DFT results

crystal; space group; system; theory; remark; result
hexagonal GaN; -; Pt_i center, net spin 1 μB at charge +1 and 0 μB at charge 0; HSE06 hybrid DFT; -; "offset ΔQ of the potential energy curve minima for charge states +1 and 0 2.42 amu^½ Å; largest atomic displacement between the +1 and 0 charge states 0.17 Å"
alpha-quartz SiO2; P3221; P on Si's site next to a vacancy of O, net spin 0 μB at charge +1 and 1 μB at charge 0, in a metastable form at charge 0; HISS; -; "offset ΔQ of the potential energy curve minima for charge states +1 and 0 5.83 amu^½ Å; largest atomic displacement between the +1 and 0 charge states 0.58 Å"
monoclinic HfO2; P21/c; Sr_Hf center, net spin 2 μB at charge +2 and 1 μB at charge +1, in a metastable form at charge +1; DD-r2SCAN; -; "offset ΔQ of the potential energy curve minima for charge states +2 and +1 3.06 amu^½ Å; largest atomic displacement between the +2 and +1 charge states 0.30 Å"
4H-SiC; P63mc; F_C center, on the quasi-cubic site of C, net spin 1 μB at charge +2 and 0 μB at charge +1; r2SCAN meta-GGA; one charge is never the lowest (negative U); "offset ΔQ of the potential energy curve minima for charge states +2 and +1 2.82 amu^½ Å; largest atomic displacement between the +2 and +1 charge states 0.33 Å"
diamond cubic Si; Fd-3m; Au_Si-H_i pair, net spin 2 μB at charge 0 and 1 μB at charge -1; DD-r2SCAN; the spin is unsure; "offset ΔQ of the potential energy curve minima for charge states 0 and -1 3.57 amu^½ Å; largest atomic displacement between the 0 and -1 charge states 0.72 Å"
β-Si3N4; P63/m; Sn_Si center, net spin 0 μB at charge 0 and 1 μB at charge -1; r2SCAN meta-GGA; one charge is never the lowest (negative U); "offset ΔQ of the potential energy curve minima for charge states 0 and -1 4.97 amu^½ Å; largest atomic displacement between the 0 and -1 charge states 0.38 Å"